First-principles data

| crystal | space group | case | method | remark | γ_surf [J/m2] |
|---|---|---|---|---|---|
| Ag3GaAl2 | Pmmn | (010) surface, 4.4 Å film | r2SCAN | - | 1.10 |
| Cs2Tl3Cl5(100) surface | No. 12 | 20.0 Å thick layer | HSE06 | - | 0.18 |
| KSr2RuO5(010) surface | No. 71 | 12.2 Å thick layer | PBEsol | not the ground state | 0.92 |
| Ba5SSe4 | Immm | (100) surface, 9.2 Å film | r2SCAN | - | 0.67 |
| Ge3C(11-20) surface | No. 166 | 9.1 Å thick layer | LDA | doubtful: it includes the strain energy of another functional's geometry | 0.89 |
| GeSiC | I41md | (110) surface, 14.2 Å film | PBEsol | - | 1.29 |
| TiCu2Al4(11-20) surface | No. 160 | 7.0 Å thick layer | PBEsol | - | 1.37 |
| La2FeAlO6 | I4/m | (100) surface, 5.4 Å film | MACE-MPA-0+D3(BJ) (machine-learned potential) | not the ground state | 1.22 |
| Cr3B2 | P4/mbm | (101) surface, 8.9 Å film | HISS | doubtful: it includes the strain energy of another functional's geometry | 4.15 |
| CoPt2Ni(110) surface | No. 25 | 8.6 Å thick layer | PBEsol | - | 1.99 |
| Rb2TeAt6 | I4/m | (101) surface, 6.7 Å film | r²SCAN+SOC | doubtful: it includes the strain energy of another functional's geometry | 0.07 |
| LaIrAl3 | I4mm | (100) surface, 6.4 Å film | vdW-DF-C09 | doubtful: it includes the strain energy of another functional's geometry | 1.69 |